We ran r2SCAN meta-GGA on MoSi [No. 63] and found that its Mo 4d orbital occupancy per atom is 5.6, its normalized first moment of the occupied Mo 4d projected density of states about EF is -2.58 eV, its Si 3p orbital occupancy per atom is 2.6 and its normalized first moment of the occupied Si 3p projected density of states about EF is -4.28 eV.